{"compound": "Ti2CN", "space_group": "No. 166", "method": "PBEsol", "density of states within about 0.2 eV of the Fermi energy [states/eV per atom]": 0.325, "Fermi-surface average of vF [10⁵ m/s]": 6.098}
{"compound": "W2Mo3 intermetallic", "space_group": "No. 12", "system": "(100) facet, 12.8 Å thick layer", "method": "PBE", "density of states within about 0.2 eV of the Fermi energy [states/eV per atom]": 0.722}
{"compound": "TaWS2Te2", "space_group": "No. 8", "method": "r2SCAN+rVV10", "density of states within about 0.2 eV of the Fermi energy [states/eV per atom]": 0.567}
{"compound": "PtPdGeSi", "space_group": "Pmn21", "method": "LDA", "density of states within about 0.2 eV of the Fermi energy [states/eV per atom]": 0.255}
{"compound": "MoGeSi", "space_group": "No. 43", "method": "PBEsol", "density of states within about 0.2 eV of the Fermi energy [states/eV per atom]": 0.298}
{"compound": "tungsten molybdenum nitride (WMoN)", "space_group": "No. 109", "system": "(110) facet, 7.5 Å thick layer", "method": "WC", "density of states within about 0.2 eV of the Fermi energy [states/eV per atom]": 0.583}
{"compound": "C54 TiSi2", "system": "(001) facet, 6.4 Å thick layer", "method": "PBEsol", "density of states within about 0.2 eV of the Fermi energy [states/eV per atom]": 0.878}
{"compound": "Ag2In3 intermetallic", "space_group": "No. 164", "method": "PBEsol", "density of states within about 0.2 eV of the Fermi energy [states/eV per atom]": 0.395}
{"compound": "hafnium titanium silicide (HfTiSi2)", "space_group": "No. 26", "method": "RPBE", "density of states within about 0.2 eV of the Fermi energy [states/eV per atom]": 0.285}
{"compound": "TiSnSSe3", "space_group": "Pm", "method": "LDA (VWN)", "density of states within about 0.2 eV of the Fermi energy [states/eV per atom]": 0.300}
{"compound": "Pt3Au2Cu intermetallic", "space_group": "No. 12", "system": "(100) facet, 8.5 Å thick layer", "method": "PBE", "remark": "doubtful", "density of states within about 0.2 eV of the Fermi energy [states/eV per atom]": 0.652}
{"compound": "TiSi", "space_group": "Cmmm", "method": "PBE", "density of states within about 0.2 eV of the Fermi energy [states/eV per atom]": 0.598}